With HSE06, we obtain for interstitial H near the interface of amorphous Al2O3 on β-Ga2O3(-201) (1.1 Å into the amorphous Al2O3 from interface 2, bonded to 1 O at charge +1, bonded to 1 Ga at charge -1) (remark: one site in one model; this method missed its lab check) a charge transition level (CTL) +1/-1 with the β-Ga₂O₃ VBM set to zero of 3.95 eV, a transition level below conduction band of β-Ga2O3 (+1/-1) of 0.24 eV, a (+1/-1) charge transition level above the VBM of amorphous Al₂O₃ of 3.24 eV and an E_CBM(a-Al₂O₃) − ε(+1/-1) of 2.20 eV.